Calculations on a Ge substitutional on Al (Ge_Al) in wurtzite aluminum nitride (charge -1) with HSE06 yield an on-site force constant of Ge (softest direction) of 12.3 eV/Å², an on-site force constant of Ge (intermediate direction) of 12.3 eV/Å² and an on-site force constant of Ge (stiffest direction) of 17.0 eV/Å².